Formula	Case	Method	Remark	Result
zinc-blende boron monoarsenide	interstitial phosphorus (Pᵢ) diffusion, q = -1	RPA+ on HSE06's orbitals	HSE06's own value at that k-point differs by 0.33 eV from that with the cell's usual sampling, so the defect's levels disperse or its state differs; this method missed its lab check	migration barrier (in all three dimensions) 1.65 eV
moskvinite-(Y) (YNa₂KSi₆O₁₅)	dysprosium-on-sodium substitution (Dy_Na)	r2SCAN with HSE06 band edges	further charges may be stable	zero phonon line (hole capture at charge 0) 5.65 eV; relaxation energy (hole capture at charge 0) 1.94 eV; mean phonon energy (hole capture at charge 0) 65 meV; classical barrier to nonradiative capture (hole capture at charge 0) 1.77 eV; emission peak if radiative (hole capture at charge 0) 3.70 eV; emission width at 300 K (hole capture at charge 0) 0.91 eV